Calculations on a Ga atom (bonded to 4 O; 3.74 Å from the defect) at interstitial H (charge -1; as a hydroxyl; nearest metals Zn at 2.4 Å, In at 2.7 Å, In at 2.8 Å, Zn at 2.9 Å and In at 2.9 Å) in amorphous InGaZnO4 of low density (4.75 g/cm³) with r2SCAN (remark: such values missed their lab check; a learned potential made the glass; metals trap two of the electrons, and in HSE06 such forms are almost never as stable as charge +1; includes a lasting rearrangement of the glass) yield a quadrupole coupling C_Q of ⁷¹Ga of 8.8 MHz and a field-gradient asymmetry η of 0.47.
With HSE06 on r2SCAN geometries, we obtain for a Ga atom (neighbours O at 1.80, 1.90, 1.90, 1.97 and 2.00 Å; nearest metal Ga at 2.87 Å; 2.33 Å from the defect) at interstitial H (charge +1; as a hydroxyl; nearest metals Ga at 2.3 Å, Ga at 2.5 Å, Ga at 2.5 Å, In at 2.6 Å and Zn at 3.0 Å) in amorphous 2:2:1 indium-gallium-zinc oxide (remark: such values missed their lab check; a learned potential made the glass) a quadrupole coupling C_Q of ⁷¹Ga of 18.4 MHz and a field-gradient asymmetry η of 0.68.
Calculations on a Ga atom (bonded to 4 O at 1.83 to 1.86 Å) in amorphous 1:3:2 indium-gallium-zinc oxide (sample 5, generated by quenching, no defect introduced) with HSE06 on r2SCAN geometries (remark: such values missed their lab check; a learned potential made the glass) yield a quadrupole coupling C_Q of ⁷¹Ga of -11.2 MHz.
Calculations on a Ga atom (bonded to 4 O at 1.84 to 1.86 Å) in Ga₂O₃ in the amorphous phase (sample 4, generated by quenching, no defect introduced) with r2SCAN with semicore states (remark: such values missed their lab check; a learned potential made the glass) yield a quadrupole coupling C_Q of ⁷¹Ga of 14.3 MHz.